Computed values

compound & space group & method & remark & highest magnetic moment on any atom [Bohr magnetons] & μ_0M [T] & energy change from FM to the most stable non-FM ordering [meV per magnetic atom] \\
\hline
Fe8Ga7O48PdTe8 & C2 & HSE06 & the magnetic order is undecided & 4.13 & 0.14 & -9 \\